Computed values

| Compound | Symmetry | System | Method | Theoretical band gap [eV] |
|---|---|---|---|---|
| trigonal CsScGeBr₆ | P312 | at 4 GPa | TASK | 2.88 |